crystal, symmetry, case, theory, result, observed
Pb2FeNbO6, Fm-3m, spins alternating (001) planes, GGA-PBEsol, highest spin magnetic moment among all atomic sites 0.749 Bohr magnetons; energy relative to the ferromagnetically initialized state 96.98 meV per Fe atom, "PbFe0.5Nb0.5O3 (alloy, rhombohedral perovskite, R3): ordered moment = 2.55 μB (polycrystal, for Fe, 4.2 K, neutron diffraction)"
La4FeCoO8, "Cmmm, orthorhombic", -, PBE+U, highest spin magnetic moment among all atomic sites 4.130 Bohr magnetons, -